Formula  Space group  Case  Theory  Isotropic ¹³C hyperfine coupling a [MHz]  Axial ¹³C hyperfine coupling b (A∥ = a + 2b) [MHz]  Net spin on the atom (in its Voronoi cell) [electrons]
4H-SiC  P63mc  C on Si's site next to Cl on C's site, 4H polytype, charge +2, spin 1/2, on the hexagonal site of Si and the quasi-cubic site of C, about Cs symmetry, nucleus: C with 1 C at 1.57 Å and 3 Si at 1.91 to 1.95 Å, 1.57 Å from the atom with the most spin, mean of 2 alike  DD-PBE0 on HSE06 geometries  -14.6  1.80  0.019